DFT results

At the HSE12s level, TaNbAsP in Pmm2 (-3% biaxial strain in the (001) plane) shows a D(E) averaged from about 0.2 eV below to about 0.2 eV above EF of 0.107 states/eV per atom, a strain energy per atom of 37.52 meV per atom and an average in-plane stress (tensile positive) of -12.34 GPa.

According to LDA, AgCoP in P4/nmm (remark: doubtful) has a formation energy of -0.29 eV per atom.

According to r2SCAN, ordered AlP0.75As0.25 in Amm2 (-4.5% (010) biaxial strain) has a lowest Γ-point phonon frequency excluding acoustic modes (imaginary reported as negative) of 86.95 1/cm, a mean phonon thermal conductivity κph at a temperature of 300 K of 56.55 W/m·K and an isotopically pure lattice thermal conductivity κ_pure at room temperature, averaged over x, y and z of 56.55 W/m·K.

According to MACE-MPA-0 (machine-learned potential), InHfSc2C in P4/mmm (+0.5% [110] uniaxial strain) (remark: without LO-TO splitting) has a maximum zone-center phonon frequency (no LO-TO splitting) of 380 1/cm.